Simulation summary

Within PBEsol, ordered BaSi1.5Ge0.5 (P-1) is found to have a D_calc of 4.685 g/cc, an average nearest-neighbor distance ⟨dNN⟩ of 2.679 Å, an a-axis lattice constant of 6.562 Å, a length of lattice vector b of 6.563 Å and a lattice parameter c of 7.801 Å.

ordered Ga0.5Al0.5As0.5Sb0.5 (R3m) was studied in PBEsol, where its D_calc equals 4.709 g/cc, its average nearest-neighbor distance ⟨dNN⟩ equals 2.524 Å, its a-axis lattice constant equals 4.181 Å, its lattice parameter c equals 41.01 Å and its average distance from the As site to its 4 nearest neighbors equals 2.511 Å.

Within rev-vdW-DF2, CGe2Si (P3m1) is found to have a D_calc of 4.591 g/cc, an average nearest-neighbor distance ⟨dNN⟩ of 2.061 Å, an a-axis lattice constant of 3.106 Å, a lattice parameter c of 8.023 Å and an avg. 1NN shell distance (Si site) of 1.852 Å.

Within PBE, CrN2W (Imm2) is found to have a D_calc of 11.55 g/cc, an average nearest-neighbor distance ⟨dNN⟩ of 2.071 Å, an a-axis lattice constant of 2.851 Å, a length of lattice vector b of 5.496 Å, a lattice parameter c of 4.841 Å and an average distance from the Cr site to its 6 nearest neighbors of 2.139 Å.

In experiments on MnS2 (hauerite (pyrite type), Pa-3), the density is 3.49 g/cm³ (natural mineral, specific gravity). manganese disulfide (MnS2) (Pa-3) (AFM stacking of FM (001) layers) was studied in PBEsol, where its D_calc equals 4.894 g/cc and its average nearest-neighbor distance ⟨dNN⟩ equals 2.264 Å.

Measurements on Pd (cubic, Fm-3m) find a density of 12.02 g/cm³ (293 K). Within PBEsol, palladium (Pd) (Cmcm) is found to have a D_calc of 11.55 g/cc, an average nearest-neighbor distance ⟨dNN⟩ of 2.645 Å, an a-axis lattice constant of 2.645 Å, a length of lattice vector b of 8.657 Å, a lattice parameter c of 2.673 Å and a shortest interatomic distance involving Pd of 2.645 Å.

Within PBEsol, AgMo (R-3m) is found to have a D_calc of 10.70 g/cc, an average nearest-neighbor distance ⟨dNN⟩ of 2.737 Å, an a-axis lattice constant of 2.737 Å, a lattice parameter c of 14.63 Å and an average distance from the Ag site to its 12 nearest neighbors of 2.821 Å.

Within r2SCAN, HfTaB2 (P4/mmm) is found to have a D_calc of 12.26 g/cc, an average nearest-neighbor distance ⟨dNN⟩ of 2.344 Å, an a-axis lattice constant of 3.318 Å, a lattice parameter c of 4.688 Å and an average distance from the B site to its 6 nearest neighbors of 2.345 Å.